Simulation summary

At the HSE level, zinc-blende GaAs [F$\bar{4}$3m] shows a computed lowest direct bandgap of 1.400 eV. In experiments on it, the band gap is 1.42 eV (300 K, bulk).
According to r2SCAN+rVV10, trigonal TaSi$_2$C$_3$ [P3m1] has a mass per unit volume of 6.907 g/cm^3, a mean distance to the closest neighbouring atom of 1.853 Å, a lattice constant a of 2.873 Å, a cell length c of 9.187 Å and an average distance from the Ta site to the atoms in its nearest-neighbour shell of 2.220 Å.
At the GGA-PBEsol level, tetragonal PbSi$_4$C$_5$ [I$\bar{4}$] shows a mass per unit volume of 5.465 g/cm^3, a mean distance to the closest neighbouring atom of 1.922 Å, a lattice constant a of 7.132 Å, a cell length c of 4.536 Å and a ⟨d$_{NN}$⟩ (Pb site, 4-fold coordination) of 2.223 Å.
At the r²SCAN level, tetragonal CaSrO$_4$ [I422] shows a computed bandgap energy of 3.27 eV.